Computed values

compound & space group & theory & result \\
\hline
Ac2MnSnO6 & C2/m & r2SCAN+U & electron mass parallel to the b-axis 0.35 mₑ; m_e* at 4° from the (100) plane normal 0.39 mₑ; electron m* at 4° relative to the c axis 0.44 mₑ \\
LaNbO4 & Cmc21 & DFT-r2SCAN & electron effective mass along [100] 0.89 mₑ; effective mass of electrons along the crystallographic c axis 2.5 mₑ; electron mass parallel to the b-axis 3.5 mₑ \\